Calculated properties

crystal; symmetry; case; method; result
Ti-Nb-Mo compound TiNb4Mo3; P4/mmm; (103) face; r2SCAN; E_vac − E_F 4.34 eV
Ca3Ti5O12; R-3c; -; PBEsol+U, on the structure from r2SCAN+U; ε_∞ 4.34
Th2Al2C3; Pnnm; -; PBEsol; magnetization M 0.00 μB per atom
HfVO4; C2/m; -; HSE06; "phonon MFP at 50% of cumulative κ_L at 300 K from the HSE06 Boltzmann transport equation 49.8 nm; relative contribution of four-phonon processes to the scattering of heat-carrying modes at 300 K, from the Boltzmann transport equation with HSE06 8.6 %"